We ran optB88-vdW on the (100) face of tetragonal Ba2As (#139) (t_film = 4.9 Å) (remark: doubtful: it includes the strain energy of another functional's geometry) and found that its surface energy σ is 0.3 J/m2.

We ran MACE-MPA-0 (machine-learned potential) on orthorhombic MnFe3PtNi3 (#44) and found that its minimum optical phonon frequency ω_min at the Γ point (imaginary modes negative) is 106.8 cm^-1.

When a neutral Co vacancy (V_Co) in D019 Co3Pt (24-atom simulation cell, Pt-rich chemical potentials) is calculated with r2SCAN meta-GGA, the E_f is 1.6 eV.

We ran DFT (PBEsol) on Zr replacing Hf (Zr_Hf) (site 3 of 3) in monoclinic Hf3TiO8 (#6) (site fraction 1/12) (remark: doubtful: two programs disagree under PBEsol) and found that its energy of substitution is 0.1 eV.

We ran r2SCAN meta-GGA on a (11-20) surface slab of NiCuAl3 (about 8 Å thick, with cobalt in place of the outermost aluminum) and found that its electronic density of states near the Fermi level (within about 0.2 eV) is 0.464 states/eV per atom, its near-E_F spin polarization is -31.76 % and its maximum site-projected spin moment is 1.871 Bohr magnetons.

When CoCuSn4 (P4/mmm) is calculated with PET-OMat-S (machine-learned potential), the C44 is 19.43 GPa, the polycrystalline Poisson's ratio ν (Hill average) is 0.333, the polycrystalline longitudinal elastic wave velocity v_l is 3.473 km/s, the polycrystalline transverse sound velocity is 1.739 km/s and the Debye temperature from elastic wave velocities is 209.7 K.

We ran r2SCAN meta-GGA on a (100) surface slab of KNa2VSe4 (ca. 11 Å thick, in the ordered crystal's own setting, outermost Se sites occupied by S) and found that its E_vac − E_VBM is 5.8 eV.

When orthorhombic ZnY2GeN4 (#42) is calculated with DFT (PBEsol), the median energy of optical transitions is 5.314 eV.

We ran HSE06 hybrid DFT on Pd substituting for Ag in BaAgIn6 (P4/mmm) (1 in 4) and found that its electronic density of states near the Fermi level (within about 0.4 eV) is 0.299 states/eV per atom.

When a neutral Sb vacancy (V_Sb) (site 1 of 4) in orthorhombic InGa6As3Sb4 (#44) (simulation box of 28 atoms) is calculated with r2SCAN meta-GGA, the calculated electronic gap between occupied and empty levels is 0.000 eV.

When the (100) face of monoclinic Pt5Sn (#12) (t_film = 16.7 Å) is calculated with HSE06 hybrid DFT, the E_vac − E_F is 5.0 eV.

We ran HSE06 hybrid DFT on rhombohedral Y2Pd6PS7 (#146) (two widely spaced dopants) (remark: doubtful: it includes the strain energy of another functional's geometry) and found that its pair binding energy (negative = bound) is 0.024 eV.

When a neutral Si vacancy (V_Si) (site 1 of 3) in monoclinic TiRu6Si5 (#12) (36-atom cell, chemical potentials of the pure elements) is calculated with HSE06 hybrid DFT (remark: doubtful: it includes the strain energy of another functional's geometry), the E_f is 1.9 eV.

We ran HSE06 hybrid DFT on a neutral Ti vacancy (V_Ti) (site 3 of 3) in hexagonal Ti6TaAlC4 (#187) (48-atom cell, chemical potentials of the pure elements) (remark: doubtful: it includes the strain energy of another functional's geometry) and found that its E_f is 8.2 eV.

We ran mBEEF on a neutral Sc vacancy (V_Sc) in cubic Sc6Ga2O (#225) (36-atom cell, chemical potentials of the pure elements) (remark: doubtful: it includes the strain energy of another functional's geometry) and found that its E_f is 0.7 eV.

When tetragonal Au3Ag5 (#119) is calculated with SevenNet-0 (machine-learned potential), the incompressibility is 101 GPa.